When Ni<sub>3</sub>Pd<sub>4</sub>Co [P3m1] is calculated with EAM (force field), the G<sub>VRH</sub> is 53.14 GPa, the VRH-averaged elastic modulus E is 143.7 GPa, the C<sub>11</sub> is 244.0 GPa, the C<sub>12</sub> is 140.5 GPa, the C<sub>13</sub> is 107.6 GPa and the C<sub>33</sub> is 255.0 GPa.
When Au<sub>3</sub>Mg<sub>5</sub> [I4/mcm] is calculated with PET-OMat-S (machine-learned potential), the G<sub>VRH</sub> is 19.07 GPa, the VRH-averaged elastic modulus E is 52.22 GPa, the C<sub>11</sub> is 111.4 GPa, the C<sub>12</sub> is 58.94 GPa, the C<sub>13</sub> is 35.04 GPa and the C<sub>33</sub> is 117.5 GPa.
When ordered PbSnTe<sub>1.5</sub>S<sub>0.5</sub> [P4/mmm] is calculated with DFT (PBEsol), the G<sub>VRH</sub> is 27.88 GPa, the VRH-averaged elastic modulus E is 70.20 GPa, the C<sub>11</sub> is 132.6 GPa, the C<sub>12</sub> is 6.18 GPa, the C<sub>13</sub> is 6.38 GPa and the C<sub>33</sub> is 134.3 GPa.
When Mg4Zr3TiO12 [P-1] is calculated with rigid-ion Morse (force field), the G<sub>VRH</sub> is 97.76 GPa, the VRH-averaged elastic modulus E is 247.8 GPa, the maximum zone-centre phonon frequency ω<sub>max</sub> of the modelled cell is 878.8 1/cm, the Poisson's ratio (Voigt–Reuss–Hill average) is 0.267, the polycrystalline longitudinal elastic wave velocity v<sub>l</sub> is 8.250 km s⁻¹ and the v<sub>t</sub> (polycrystal) is 4.650 km s⁻¹.
When InZn<sub>2</sub>AgSr [Imm2] is calculated with SevenNet-0 (machine-learned potential), the G<sub>VRH</sub> is 9.52 GPa, the VRH-averaged elastic modulus E is 26.66 GPa, the Poisson's ratio (Voigt–Reuss–Hill average) is 0.400, the polycrystalline longitudinal elastic wave velocity v<sub>l</sub> is 3.029 km s⁻¹, the v<sub>t</sub> (polycrystal) is 1.239 km s⁻¹ and the Debye temperature from elastic constants is 145.6 K.
We ran PET-OMat-S (machine-learned potential) on Ni<sub>2</sub>CuGeO<sub>6</sub> [R3] and found that its G<sub>VRH</sub> is 76.89 GPa, its VRH-averaged elastic modulus E is 200.8 GPa, its C<sub>11</sub> is 292.8 GPa, its C<sub>12</sub> is 128.9 GPa, its C<sub>13</sub> is 114.8 GPa and its C<sub>33</sub> is 253.1 GPa.
We ran PET-OMat-S+D3(BJ) (machine-learned potential) on Ca<sub>2</sub>MgSbBi [Cmc2<sub>1</sub>] and found that its G<sub>VRH</sub> is 23.00 GPa, its VRH-averaged elastic modulus E is 57.01 GPa, its Poisson's ratio (Voigt–Reuss–Hill average) is 0.239, its polycrystalline longitudinal elastic wave velocity v<sub>l</sub> is 3.673 km s⁻¹, its v<sub>t</sub> (polycrystal) is 2.150 km s⁻¹ and its Debye temperature from elastic constants is 230.9 K.
When Cu3AgZn2Si2S8 [P1] is calculated with PET-OMat-S+D3(BJ) (machine-learned potential), the G<sub>VRH</sub> is 29.09 GPa, the VRH-averaged elastic modulus E is 78.14 GPa, the maximum zone-centre phonon frequency ω<sub>max</sub> of the modelled cell is 524.7 1/cm, the alloy formation enthalpy from the Pmn21 parent compounds Cu<sub>2</sub>ZnSiS<sub>4</sub> and Ag<sub>2</sub>ZnSiS<sub>4</sub> is 9.024 meV atom⁻¹, the Poisson's ratio (Voigt–Reuss–Hill average) is 0.343 and the polycrystalline longitudinal elastic wave velocity v<sub>l</sub> is 5.376 km s⁻¹.
When Pt<sub>2</sub>Rh<sub>5</sub>CoV<sub>4</sub> [C2/m] is calculated with MACE-MPA-0 (machine-learned potential), the G<sub>VRH</sub> is 110.5 GPa, the VRH-averaged elastic modulus E is 287.1 GPa, the maximum zone-centre phonon frequency ω<sub>max</sub> of the modelled cell is 238.0 1/cm, the alloy formation enthalpy from the Cmmm parent compounds V<sub>2</sub>Rh<sub>3</sub>Pt and V<sub>2</sub>Co<sub>3</sub>Pt is -4.044 meV atom⁻¹, the Poisson's ratio (Voigt–Reuss–Hill average) is 0.299 and the polycrystalline longitudinal elastic wave velocity v<sub>l</sub> is 5.751 km s⁻¹.
We ran PET-OMat-S (machine-learned potential) on Ni<sub>5</sub>GeAs<sub>2</sub> [Immm] and found that its G<sub>VRH</sub> is 52.80 GPa, its VRH-averaged elastic modulus E is 142.3 GPa, its Poisson's ratio (Voigt–Reuss–Hill average) is 0.348, its polycrystalline longitudinal elastic wave velocity v<sub>l</sub> is 5.230 km s⁻¹, its v<sub>t</sub> (polycrystal) is 2.528 km s⁻¹ and its Debye temperature from elastic constants is 360.1 K.
We ran PET-MAD-S 1.6 (machine-learned potential) on In<sub>3</sub>Ti<sub>2</sub>Hf<sub>3</sub> [P6<sub>3</sub>/mcm] and found that its G<sub>VRH</sub> is 37.33 GPa, its VRH-averaged elastic modulus E is 99.80 GPa, its C<sub>11</sub> is 165.2 GPa, its C<sub>12</sub> is 101.8 GPa, its C<sub>13</sub> is 60.71 GPa and its C<sub>33</sub> is 150.3 GPa.
We ran PET-OMAD-S+D3(BJ) (machine-learned potential) on Ga2Te4Se [C2/m] and found that its G<sub>VRH</sub> is 19.97 GPa, its VRH-averaged elastic modulus E is 50.19 GPa, its maximum zone-centre phonon frequency ω<sub>max</sub> of the modelled cell is 244.5 1/cm and its Poisson's ratio (Voigt–Reuss–Hill average) is 0.257.
When Y4Co3Ga [Pmm2] is calculated with PET-OMat-S (machine-learned potential), the G<sub>VRH</sub> is 22.56 GPa, the VRH-averaged elastic modulus E is 60.95 GPa, the Poisson's ratio (Voigt–Reuss–Hill average) is 0.351, the polycrystalline longitudinal elastic wave velocity v<sub>l</sub> is 4.072 km s⁻¹, the v<sub>t</sub> (polycrystal) is 1.952 km s⁻¹ and the Debye temperature from elastic constants is 236.4 K.
When Bi<sub>3</sub>Zn<sub>4</sub>Sr<sub>4</sub>AsF<sub>4</sub> [I4mm] is calculated with DFT (PBEsol), the G<sub>VRH</sub> is 9.48 GPa, the VRH-averaged elastic modulus E is 26.69 GPa, the maximum zone-centre phonon frequency ω<sub>max</sub> of the modelled cell is 285.1 1/cm, the alloy formation enthalpy from the P4/nmm parent compounds SrZnBiF and SrZnAsF is 11.38 meV atom⁻¹ and the Poisson's ratio (Voigt–Reuss–Hill average) is 0.407.
When BaSr5N3H3 [P31m] is calculated with DFT (PBEsol), the G<sub>VRH</sub> is 24.36 GPa, the VRH-averaged elastic modulus E is 60.76 GPa, the maximum zone-centre phonon frequency ω<sub>max</sub> of the modelled cell is 741.0 1/cm, the alloy formation enthalpy from the P-3m1 parent compounds Ba<sub>2</sub>NH and Sr<sub>2</sub>NH is 1.459 meV atom⁻¹, the Poisson's ratio (Voigt–Reuss–Hill average) is 0.247 and the polycrystalline longitudinal elastic wave velocity v<sub>l</sub> is 4.054 km s⁻¹.
We ran PET-MAD-S 1.6 (machine-learned potential) on barium fluorosilicate (BaSiF<sub>6</sub>) [Fm-3m] and found that its G<sub>VRH</sub> is 11.68 GPa, its VRH-averaged elastic modulus E is 32.62 GPa, its C<sub>11</sub> is 118.4 GPa, its C<sub>12</sub> is 20.01 GPa, its C<sub>44</sub> is 1.65 GPa and its Poisson's ratio (Voigt–Reuss–Hill average) is 0.397.
When AgCsTeCl<sub>6</sub> [P312] is calculated with DFT (PBEsol), the G<sub>VRH</sub> is 3.71 GPa, the VRH-averaged elastic modulus E is 10.15 GPa, the C<sub>11</sub> is 22.10 GPa, the C<sub>12</sub> is 14.48 GPa and the C<sub>13</sub> is 9.53 GPa.
When NiFeMo<sub>2</sub>Ti<sub>12</sub> [Cmmm] is calculated with EAM (force field), the G<sub>VRH</sub> is 40.80 GPa, the VRH-averaged elastic modulus E is 110.4 GPa, the maximum zone-centre phonon frequency ω<sub>max</sub> of the modelled cell is 305.0 1/cm, the alloy formation enthalpy from the I4/mmm parent compounds Ti<sub>6</sub>MoFe and Ti<sub>6</sub>MoNi is 0.053 meV atom⁻¹, the Poisson's ratio (Voigt–Reuss–Hill average) is 0.353 and the polycrystalline longitudinal elastic wave velocity v<sub>l</sub> is 5.697 km s⁻¹.
When Y<sub>2</sub>SbTe [R-3m] is calculated with PET-OMat-S (machine-learned potential), the G<sub>VRH</sub> is 29.21 GPa, the VRH-averaged elastic modulus E is 75.55 GPa, the C<sub>11</sub> is 99.45 GPa, the C<sub>12</sub> is 34.94 GPa, the C<sub>13</sub> is 49.54 GPa and the C<sub>33</sub> is 81.65 GPa.
When ZrCoNiSn [F-43m] is calculated with MACE-MPA-0 (machine-learned potential), the G<sub>VRH</sub> is 45.02 GPa, the VRH-averaged elastic modulus E is 123.1 GPa, the C<sub>11</sub> is 182.3 GPa, the C<sub>12</sub> is 141.0 GPa, the C<sub>44</sub> is 75.26 GPa and the Poisson's ratio (Voigt–Reuss–Hill average) is 0.367.
When ZnAg<sub>4</sub>Ca<sub>5</sub> [P4/mmm] is calculated with MACE-MPA-0 (machine-learned potential), the G<sub>VRH</sub> is 18.50 GPa, the VRH-averaged elastic modulus E is 46.41 GPa, the C<sub>11</sub> is 52.14 GPa, the C<sub>12</sub> is 20.90 GPa, the C<sub>13</sub> is 21.38 GPa and the C<sub>33</sub> is 51.78 GPa.
When Ni<sub>5</sub>Fe [Pmmm] is calculated with EAM (force field), the G<sub>VRH</sub> is 106.7 GPa, the VRH-averaged elastic modulus E is 275.3 GPa, the Poisson's ratio (Voigt–Reuss–Hill average) is 0.291, the polycrystalline longitudinal elastic wave velocity v<sub>l</sub> is 6.308 km s⁻¹, the v<sub>t</sub> (polycrystal) is 3.426 km s⁻¹ and the Debye temperature from elastic constants is 517.4 K.
We ran PET-OMat-S (machine-learned potential) on SnRu<sub>5</sub>Sc<sub>6</sub> [Immm] and found that its G<sub>VRH</sub> is 51.33 GPa, its VRH-averaged elastic modulus E is 135.6 GPa, its Poisson's ratio (Voigt–Reuss–Hill average) is 0.321, its polycrystalline longitudinal elastic wave velocity v<sub>l</sub> is 5.232 km s⁻¹, its v<sub>t</sub> (polycrystal) is 2.689 km s⁻¹ and its Debye temperature from elastic constants is 345.8 K.
When Pt5Cu [Cmmm] is calculated with EAM (force field), the G<sub>VRH</sub> is 74.54 GPa, the VRH-averaged elastic modulus E is 205.1 GPa, the Poisson's ratio (Voigt–Reuss–Hill average) is 0.376, the polycrystalline longitudinal elastic wave velocity v<sub>l</sub> is 4.312 km s⁻¹, the v<sub>t</sub> (polycrystal) is 1.925 km s⁻¹ and the Debye temperature from elastic constants is 266.4 K.
When GaRh<sub>2</sub>Sc<sub>4</sub> [R-3m] is calculated with PET-MAD-S 1.6 (machine-learned potential), the G<sub>VRH</sub> is 40.16 GPa, the VRH-averaged elastic modulus E is 106.2 GPa, the C<sub>11</sub> is 154.0 GPa, the C<sub>12</sub> is 78.92 GPa, the C<sub>13</sub> is 70.92 GPa and the C<sub>33</sub> is 144.7 GPa.
We ran PET-MAD-S 1.6+D3(BJ) (machine-learned potential) on ordered MoS<sub>0.5</sub>SeTe<sub>0.5</sub> [C2/m] and found that its G<sub>VRH</sub> is 27.05 GPa, its VRH-averaged elastic modulus E is 65.75 GPa and its Poisson's ratio (Voigt–Reuss–Hill average) is 0.216.
When Ru<sub>3</sub>FeCa<sub>2</sub>Si<sub>2</sub>P<sub>2</sub> [C2] is calculated with PET-OMat-S (machine-learned potential), the G<sub>VRH</sub> is 75.36 GPa, the VRH-averaged elastic modulus E is 184.8 GPa, the maximum zone-centre phonon frequency ω<sub>max</sub> of the modelled cell is 413.4 1/cm, the alloy formation enthalpy from the I4mm parent compounds CaFe<sub>2</sub>SiP and CaRu<sub>2</sub>SiP is 13.42 meV atom⁻¹, the Poisson's ratio (Voigt–Reuss–Hill average) is 0.226 and the polycrystalline longitudinal elastic wave velocity v<sub>l</sub> is 6.096 km s⁻¹.
We ran MACE-MPA-0 (machine-learned potential) on MnNa<sub>2</sub>Br<sub>2</sub>Cl<sub>2</sub> [Pmm2] and found that its G<sub>VRH</sub> is 9.58 GPa, its VRH-averaged elastic modulus E is 24.35 GPa, its maximum zone-centre phonon frequency ω<sub>max</sub> of the modelled cell is 217.2 1/cm, its Poisson's ratio (Voigt–Reuss–Hill average) is 0.271, its polycrystalline longitudinal elastic wave velocity v<sub>l</sub> is 3.277 km s⁻¹ and its v<sub>t</sub> (polycrystal) is 1.837 km s⁻¹.
We ran PET-OMAD-S (machine-learned potential) on CsRbNbVN4 [F-43m] and found that its G<sub>VRH</sub> is 30.24 GPa, its VRH-averaged elastic modulus E is 82.71 GPa, its C<sub>11</sub> is 128.0 GPa, its C<sub>12</sub> is 92.25 GPa, its C<sub>44</sub> is 43.00 GPa and its maximum zone-centre phonon frequency ω<sub>max</sub> of the modelled cell is 1065 1/cm.
We ran PET-OMat-S (machine-learned potential) on NiLi<sub>2</sub>Co<sub>6</sub>Zr<sub>6</sub> [Immm] and found that its G<sub>VRH</sub> is 26.36 GPa, its VRH-averaged elastic modulus E is 73.61 GPa, its maximum zone-centre phonon frequency ω<sub>max</sub> of the modelled cell is 509.8 1/cm, its alloy formation enthalpy from the Immm parent compounds Zr<sub>2</sub>Co<sub>2</sub>Li and Zr<sub>2</sub>Co<sub>2</sub>Ni is -0.470 meV atom⁻¹, its Poisson's ratio (Voigt–Reuss–Hill average) is 0.396 and its polycrystalline longitudinal elastic wave velocity v<sub>l</sub> is 4.696 km s⁻¹.
We ran EAM (force field) on Fe3PdPtNi2 [P-1] and found that its G<sub>VRH</sub> is 45.23 GPa, its VRH-averaged elastic modulus E is 124.2 GPa, its maximum zone-centre phonon frequency ω<sub>max</sub> of the modelled cell is 269.5 1/cm, its alloy formation enthalpy from the C2/m parent compounds Fe<sub>3</sub>Pt<sub>2</sub>Ni<sub>2</sub> and Fe<sub>3</sub>Pd<sub>2</sub>Ni<sub>2</sub> is 14.85 meV atom⁻¹, its Poisson's ratio (Voigt–Reuss–Hill average) is 0.372 and its polycrystalline longitudinal elastic wave velocity v<sub>l</sub> is 4.397 km s⁻¹.
When SnTiZrS<sub>6</sub> [R3] is calculated with rVV10, the G<sub>VRH</sub> is 19.49 GPa, the VRH-averaged elastic modulus E is 49.59 GPa, the C<sub>11</sub> is 110.2 GPa, the C<sub>12</sub> is 37.00 GPa and the C<sub>13</sub> is 12.16 GPa.